Simulation summary

With DFT-r2SCAN, we obtain for PuRe2SiC (Cmcm) a Pu 6d orbital occupancy per atom of 2.4, a Pu 5f orbital occupancy per atom of 5.3, an occupied Pu 5f band center relative to the Fermi level of -1.11 eV, a Re 5d orbital occupancy per atom of 5.9, an occupied Re 5d band center relative to the Fermi level of -3.43 eV and a Si 3p orbital occupancy per atom of 2.8.